{"compound": "A15 tungsten", "system": "+2.4% biaxial strain in the (110) plane", "method": "HSE", "average DOS within approximately ±0.2 eV of the Fermi level [states/eV per atom]": 0.254, "strain energy [meV/atom]": 29.45, "average in-plane stress (σxx + σyy)/2 (tensile > 0) [GPa]": 12.02}
{"compound": "orthorhombic SrMgPdSnGe", "space_group": "C222_1, No. 20", "method": "PET-OMat-S (machine-learned potential)", "bulk modulus B [GPa]": 55}